gaseous In(NMe2); ωB97M-V//PBE0-D3(BJ); ground-state spin multiplicity (2S+1): 1
gaseous VCp⁺, cation of: (cyclopentadienyl)vanadium; ωB97M-V//ωB97X-D3(BJ); multiplicity of the electronic ground state: 4
gaseous [MoEt5]2; ωB97M-V//PBE0-D3(BJ) (remark: a ground state's spin is unsure); ground-state spin multiplicity (2S+1): 3
gaseous Ta(NMe2)3, name: tris(dimethylamido)tantalum; ωB97M-V//ωB97X-D3(BJ); multiplicity of the electronic ground state: 1
gaseous ReCl2; ωB97M-V//PBE0-D3(BJ); ground-state spin multiplicity (2S+1): 6
gaseous WF4(OH)⁻, anion of: tetrafluoro(hydroxo)tungsten; ωB97M-V//ωB97X-D3(BJ) (remark: a ground state's spin is unsure); multiplicity of the electronic ground state: 3
gaseous Ru(allyl)⁺, cation of: (allyl)ruthenium; ωB97M-V//ωB97X-D3(BJ); multiplicity of the electronic ground state: 3
gaseous Zr(OEt)2, name: diethoxozirconium; ωB97M-V//ωB97X-D3(BJ) (remark: a ground state's spin is unsure; spin-contaminated); multiplicity of the electronic ground state: 1
gaseous Si(nPr)(OMe), name: methoxo(propyl)silicon; ωB97M-V//ωB97X-D3(BJ); multiplicity of the electronic ground state: 1
gaseous RuF2(CO)2, name: dicarbonyldifluororuthenium; ωB97M-V//ωB97X-D3(BJ) (remark: a ground state's spin is unsure); multiplicity of the electronic ground state: 1
gaseous AlMe(NiPr2)⁻, anion of: (diisopropylamido)(methyl)aluminium; ωB97M-V//ωB97X-D3(BJ); multiplicity of the electronic ground state: 1
gaseous MoH(O)Cl2; ωB97M-V//ωB97X-D3(BJ); ground-state spin multiplicity (2S+1): 2
gaseous Mo(OSiF(OSiH3)2)Cl4; ωB97M-V//ωB97X-D3(BJ); ground-state spin multiplicity (2S+1): 2
gaseous Co(tmeda)Cl, tmeda: tetramethylethylenediamine; ωB97M-V//ωB97X-D3(BJ); ground-state spin multiplicity (2S+1): 3
gaseous Ir(PMe3), name: (trimethylphosphine)iridium; ωB97M-V//ωB97X-D3(BJ); multiplicity of the electronic ground state: 2
gaseous Ge(iPr-fmd)2, iPr-fmd: N,N'-diisopropylformamidinato; ωB97M-V//PBE0-D3(BJ); ground-state spin multiplicity (2S+1): 1